DFT results

pseudowollastonite-type BaGeO$_3$ in C2/c / r²SCAN / Debye mean of the sound speeds 2.81 km/s / highest sound speed in any direction 5.28 km/s / lowest sound speed in any direction 2.21 km/s / acoustic impedance of a polycrystal 22.0 MRayl / least lattice thermal conductivity at 300 K by Cahill's model 0.72 W/(m K)
O4 Sc1 W1 in Cmmm / r²SCAN+U / Debye mean of the sound speeds 4.17 km/s / highest sound speed in any direction 8.33 km/s / lowest sound speed in any direction 2.50 km/s / acoustic impedance of a polycrystal 49.5 MRayl / least lattice thermal conductivity at 300 K by Cahill's model 1.28 W/(m K)
S2 Sc1 Y1 in R$\bar{3}$m / r²SCAN+rVV10 (remark: metallic, and in good metals electrons carry most of the heat) / Debye mean of the sound speeds 3.74 km/s / highest sound speed in any direction 7.70 km/s / lowest sound speed in any direction 2.64 km/s / acoustic impedance of a polycrystal 27.5 MRayl / least lattice thermal conductivity at 300 K by Cahill's model 0.91 W/(m K)
Sb4 V3 in C2/m / r²SCAN+rVV10 (remark: metallic, and in good metals electrons carry most of the heat) / Debye mean of the sound speeds 3.09 km/s / highest sound speed in any direction 5.32 km/s / lowest sound speed in any direction 2.30 km/s / acoustic impedance of a polycrystal 34.0 MRayl / least lattice thermal conductivity at 300 K by Cahill's model 0.70 W/(m K)
Cu2 S2 Se1 Sn1 in Imm2 / r²SCAN+rVV10 / Debye mean of the sound speeds 2.56 km/s / highest sound speed in any direction 4.95 km/s / lowest sound speed in any direction 1.76 km/s / acoustic impedance of a polycrystal 23.9 MRayl / least lattice thermal conductivity at 300 K by Cahill's model 0.63 W/(m K)